First-principles data

We ran r²SCAN on intermetallic CoNi3Pt2 [C2/m] and found that its largest atomic moment is 2.07 μB, its magnetisation is 0.78 T, its size of the spin polarisation at Fermi level is 64 % and its lead of parallel spins over the best other order is 31 meV per magnetic atom.
When the (210) face of HfCuSi (hafnium copper silicide) [Pnma] is calculated with r²SCAN, the work function is 4.3 eV.
We ran r2SCAN+U on SrCu3O4 (strontium copper oxide) [Pm-3n] and found that its volume is 11 Å³ per atom.
When Cu9O8(O2) [P-1] is calculated with r2SCAN+U+rVV10, the density is 6.48 g/cm³.
When Ba23Sr6ZnO30 [P1] (compare: mixture) is calculated with GGA-PBEsol, the volume in PBEsol is 19.78 Å³ per atom and the formation energy in PBEsol is -2.577 eV per atom.
We ran r²SCAN on the (001) surface of HfTaOsSn [P4/nmm] and found that its surface energy is 0.3 J/m².
We ran r2SCAN with the RPA's correction on a neutral Pd vacancy (VPd) in intermetallic LaPd3Al2 [P6/mmm] and found that its energy of a vacancy of Pd with the RPA's correction is 2.33 eV.
We ran r²SCAN on Na2PtCuAl4Ge2 [I4/mmm] and found that its shear modulus is 38.4 GPa and its Young's modulus is 94.7 GPa.